First-principles data

Within r2SCAN+rVV10, a neutral Li interstitial in In5AlSb6 (P3m1) (36-atom cell) (remark: doubtful) is found to have a total spin magnetic moment of the cell of 0.055 μ_B and a maximum spin magnetic moment on a single atom of 0.003 μ_B.

Within r2SCAN, Rb2NiCl5 (I4mm, no. 107) is found to have an electron effective mass m* of 2.78 m₀.

Within SCAN+rVV10, neutral V_Ru (site 2 of 5) in CrRu5 (Cm, no. 8) (36-site supercell) is found to have a near-Fermi-level density of states (DOS, window half-width ≈ 0.4 eV) of 0.887 states/eV per atom.

Within r2SCAN, neutral V_S (next to 4 Pb and 2 Sn) in Pb3SnS4 (P-1, no. 2) (32-site supercell, all Δμ = 0 relative to the elemental phases) (remark: doubtful) is found to have an E_f of 2.2 eV.

Te_Se in a sheet of Mg2SeI2 (1 in every 9 substituted) was studied in PBEsol, where its calculated largest energy gap near the Fermi level equals 2.518 eV and its calculated energy separation between the highest filled and lowest empty states equals 2.518 eV.

IrAlF6 (R-3, no. 148) was studied in PET-MAD-S 1.6 (machine-learned potential), where its formation energy from the elements equals -2.6 eV per atom.

Within r2SCAN, Ca_Ga in B2 CoGa (Pm-3m, no. 221) (Ca doping level: 12.5%) is found to have a near-Fermi-level density of states (DOS, window half-width ≈ 0.4 eV) of 0.467 states/eV per atom.

Within HSE06, a (010) film of BeHg4Te5 (~9 Å thick, indexed on the ordered crystal's axes) is found to have a calculated band gap E_g of 1.6 eV.